DFT results

TiNbN2 in P4/mmm / DFT-PBE (remark: doubtful: the k-mesh, or the interpolation on it, may be too coarse) / density of states within about 0.2 eV of the Fermi level 0.487 states/eV per atom / mean Fermi velocity 7.363 10⁵ m/s
PbO, sheet, +1% biaxial strain in its plane / DFT (LDA) / calculated band gap 2.48 eV
Ti4CrN5 in R-3m, at 12 GPa / MACE-MPA-0 (machine-learned potential) / volume 8.9 Å³/atom
CaO6PbZr2 in P4/mmm, tetragonal / DFT-PBE / volume 14.4 Å³/atom
AlGaSe4Zn in I-4, tetragonal / HSEsol / calculated smallest direct gap 2.875 eV
Cl6Na3Y in R-3, rhombohedral / DFT (LDA) (remark: doubtful: it includes the strain energy of another functional's geometry) / energy relative to the P21/c structure 8.52 meV/atom
CsInSeTe in Fmmm, orthorhombic / DFT-PBE / energy of formation -0.82 eV/atom
AlGa2N4Y in P-42m, tetragonal / revTPSS / hole mass (harmonic mean over directions) 1.201 m_e
TaW in Cmmm, orthorhombic, +3% uniaxial strain along [010] / DFT-r2SCAN / density of states within about 0.2 eV of the Fermi level 0.715 states/eV per atom / mean Fermi velocity 6.627 10⁵ m/s
MgReTaZn in F-43m, cubic / MACE-MPA-0 (machine-learned potential) / bulk modulus 162 GPa
AlCdInO4 in R3m, rhombohedral, +2% uniaxial strain along [11-20] / DFT-PBEsol / volume 12.4 Å³/atom
defect chalcopyrite In2Se4Zn / DFT-PBE / calculated band gap 1.06 eV; vs observed: band gap = 1.82 eV (defect chalcopyrite, photoelectric)
CsGaOTe in Pmm2, orthorhombic / DFT-PBE / density of states within about 0.2 eV of the Fermi level 0.186 states/eV per atom / mean Fermi velocity 9.083 10⁵ m/s
Co3Ni3Pt2 in P-4m2, tetragonal, +1.6% biaxial strain in the (001) plane / rSCAN / net moment 1.14 μB/atom
CoNiSi8W2 in P2/m, monoclinic / PET-OMat-S (machine-learned potential) / shear modulus (Hill average) 67.75 GPa / Young's modulus (Hill average) 178.9 GPa / Poisson's ratio (Hill average) 0.321 / longitudinal speed of sound in a polycrystal 6.136 km/s / transverse speed of sound in a polycrystal 3.153 km/s / elastic Debye temperature 432.0 K
As2PbSn in R3m, rhombohedral / PET-OMat-S (machine-learned potential) (remark: doubtful: it includes the strain energy of another functional's geometry) / energy of formation 0.02 eV/atom